La2AlGaO6 [R-3] by r²SCAN (remark: doubtful) -> mh* (harmonic average over directions) 1.635 m0
Sr2MgPd4Sb3 [P-4m2], +3.6% biaxial strain in the (100) plane by PET-MAD-S 1.6 (machine-learned potential) -> elastic strain energy 22.75 meV atom⁻¹, mean in-plane stress σ∥ (positive = tensile) 4.163 GPa